Task: estimate the DFT (LDA) result for a neutral bismuth self-interstitial in AgCuBiO4 (space group Imma) (28-atom cell).
Answer: N(E) within ~0.4 eV of E_F 0.366 states/eV per atom, net spin magnetic moment per cell 0.013 Bohr magnetons and largest local spin magnetic moment μ_spin 0.008 Bohr magnetons

Q: What does DFT (r2SCAN) give for neutral gold on the cadmium site in Cs2AuCdO (space group P-1) (30-atom cell)?
A: The N(E) within ~0.4 eV of E_F is 0.137 states/eV per atom.

Task: estimate the rVV10 result for a neutral Ti vacancy (site 2 of 2) in Ti6CuAl (space group P-6m2) (24-atom cell).
Answer: N(E) within ~0.4 eV of E_F 1.354 states/eV per atom

Task: estimate the hybrid DFT (HSE06) result for lanthanum on the titanium site (site 6 of 6) in Magnéli phase Ti5O9 (1 in 10).
Answer: N(E) within ~0.4 eV of E_F 0.002 states/eV per atom, net spin magnetic moment per cell 3 Bohr magnetons and largest local spin magnetic moment μ_spin 0.719 Bohr magnetons

Q: What does DFT (r2SCAN) give for HfTiTe3 (space group P21/m)?
A: The N(E) within ~0.4 eV of E_F is 0.606 states/eV per atom.

Task: estimate the MGGAC result for a neutral silver vacancy (next to 5 Ag, 1 Ru and 8 Sc) in Sc4RuAg3 (space group P4/mmm) (32-atom cell).
Answer: N(E) within ~0.4 eV of E_F 0.764 states/eV per atom

Task: estimate the MS-PBEl result for Sc3Se2 (space group Pnma).
Answer: N(E) within ~0.4 eV of E_F 0.572 states/eV per atom

Q: What does DFT-PBEsol give for Zr2CuTe4 (space group I41/amd)?
A: The N(E) within ~0.4 eV of E_F is 0.467 states/eV per atom.

Q: What does BEEF-vdW give for Pd3Al (space group P4/mbm)?
A: The N(E) within ~0.4 eV of E_F is 0.568 states/eV per atom.

Task: estimate the optB88-vdW result for rubidium on the strontium site in orthorhombic SrCuO2 (1 in 8).
Answer: N(E) within ~0.4 eV of E_F 0.164 states/eV per atom

Q: What does r2SCAN+rVV10 give for BaCu2Al3 (space group P6/mmm)?
A: The N(E) within ~0.4 eV of E_F is 0.343 states/eV per atom.

Task: estimate the r2SCAN+SOC result for CaY2Au2AgIn3 (space group Imm2).
Answer: N(E) within ~0.4 eV of E_F 0.400 states/eV per atom

Task: estimate the DFT (r2SCAN) result for tungsten on the niobium site in Nb2CuC (space group P63/mmc) (1 in 16).
Answer: N(E) within ~0.4 eV of E_F 0.603 states/eV per atom

Q: What does BLYP give for Cr3Al (space group Pm-3n)?
A: The N(E) within ~0.4 eV of E_F is 0.681 states/eV per atom.

Task: estimate the r2SCAN+rVV10 result for indium on the aluminum site (site 1 of 3) in Pd13Al9 (space group P-3m1) (1 in 18).
Answer: N(E) within ~0.4 eV of E_F 0.300 states/eV per atom

Q: What does DFT (LDA) give for a neutral N interstitial in Y4AsTe3 (space group Cmmm) (32-atom cell)?
A: The N(E) within ~0.4 eV of E_F is 0.402 states/eV per atom.